DFT results

HISS predicts that Cs2PbSe2O8 (space group R-3m) has a theoretical band gap of 5.96 eV.
OFR2 predicts that cubic spinel zinc gallate (-1% uniaxial strain parallel to [111]) has a theoretical band gap of 2.59 eV.